Cr5Al [Cmmm] by LDA (VWN) (remark: doubtful: the moment doesn't fit the electron count, so bands are partly filled on this k-mesh) -> maximum spin magnetic moment on a single atom 1.817 Bohr magnetons
Rb2PoBr6 [Fm-3m], indium substitutional on polonium, 1/4 substitution by r2SCAN -> maximum spin magnetic moment on a single atom 0.069 Bohr magnetons
CaCdFe2Ge4O12 [C2] by HSE06 -> maximum spin magnetic moment on a single atom 3.694 Bohr magnetons
NiTa2O6 [P42/mnm], (100) face, 7.1-Å-thick slab by PBEsol -> maximum spin magnetic moment on a single atom 1.554 Bohr magnetons